- monoclinic HfO2 [P21/c], Al on Hf's site next to Y on Hf's site, charge -1, spin 1/2, about C1 symmetry, nucleus: O with 1 Al at 1.88 Å, 1 Hf at 2.14 Å and 1 Y at 2.53 Å, with the most spin: HSE06 (remark: this charge is never the stable one) principal component of A(¹⁷O) with the smallest absolute value 27.8 MHz, ¹⁷O A-tensor eigenvalue of intermediate magnitude 28.5 MHz, largest-magnitude principal value of the ¹⁷O hyperfine tensor -228 MHz, core spin-polarisation contribution to A<sub>iso</sub>(¹⁷O) 73.2 MHz
- monoclinic ZrO2 [P21/c], Os on Zr's site, charge +2, spin 1, about C1 symmetry, nucleus: O with 1 Os at 1.98 Å and 2 Zr at 2.13 Å, 1.98 Å from the atom with the most spin: HSE06 principal component of A(¹⁷O) with the smallest absolute value 1.32 MHz, ¹⁷O A-tensor eigenvalue of intermediate magnitude -2.32 MHz, largest-magnitude principal value of the ¹⁷O hyperfine tensor -12.1 MHz, core spin-polarisation contribution to A<sub>iso</sub>(¹⁷O) 2.71 MHz
- alpha-Al<sub>2</sub>O<sub>3</sub> [R-3c, No. 167], Zn incorporated on the Al sublattice paired with an O vacancy defect, charge +2, spin 1/2, about C1 symmetry, nucleus: O with 3 Al at 1.84 to 2.03 Å and 1 Zn at 2.01 Å, 2.55 Å from the atom with the most spin: HSE06 principal component of A(¹⁷O) with the smallest absolute value 1.25 MHz, ¹⁷O A-tensor eigenvalue of intermediate magnitude 1.78 MHz, largest-magnitude principal value of the ¹⁷O hyperfine tensor -85.5 MHz, core spin-polarisation contribution to A<sub>iso</sub>(¹⁷O) 24.1 MHz